Simulation summary

According to HSE, MgTaVO6 (P42nm) has an optical permittivity ε_opt of 5.93, a refr. index of 2.44, a n_max − n_min of 0.063, a sub-gap reflectivity R of 0.175 and an electronic polarizability of 14.2 Å³ per formula unit. At the r²SCAN level, SrPbSiO4 (P212121) shows an optical permittivity ε_opt of 3.86, an ionic permittivity of 12.9, a refr. index of 1.96, a n_max − n_min of 0.035, a sub-gap reflectivity R of 0.106 and an electronic polarizability of 11.9 Å³ per formula unit. At the r2SCAN and r2SCAN+rVV10 level, SrCaMgBi2 (Cmc21) shows an optical permittivity ε_opt of 10.7, an ionic permittivity of 7.54, a refr. index of 3.27, a n_max − n_min of 0.030, a sub-gap reflectivity R of 0.282 and an electronic polarizability of 29.7 Å³ per formula unit. According to r2SCAN and HSE06, monoclinic copper(II) fluoride has an optical permittivity ε_opt of 2.51, an ionic permittivity of 2.87, a refr. index of 1.58, a n_max − n_min of 0.097, a sub-gap reflectivity R of 0.051 and an electronic polarizability of 2.75 Å³ per formula unit. According to r2SCAN+rVV10 and PBEsol, TlGdTe2 (R-3m) has an optical permittivity ε_opt of 11.2, an ionic permittivity of 10.8, a refr. index of 3.34, a n_max − n_min of 0.028, a sub-gap reflectivity R of 0.291 and an electronic polarizability of 25.5 Å³ per formula unit. According to r²SCAN, ZnScRhO4 (Imma) has an optical permittivity ε_opt of 5.41, an ionic permittivity of 7.82, a refr. index of 2.33, a n_max − n_min of 0.157, a sub-gap reflectivity R of 0.159 and an electronic polarizability of 11.3 Å³ per formula unit. According to r²SCAN, Ag2PdSnF8 (P-1) has an optical permittivity ε_opt of 3.05, an ionic permittivity of 3.22, a refr. index of 1.75, a n_max − n_min of 0.326, a sub-gap reflectivity R of 0.074 and an electronic polarizability of 17.6 Å³ per formula unit. According to HSE, MnInAlS4 (I-4) has an optical permittivity ε_opt of 4.88, a refr. index of 2.21, a n_max − n_min of 0.021, a sub-gap reflectivity R of 0.142 and an electronic polarizability of 21.9 Å³ per formula unit.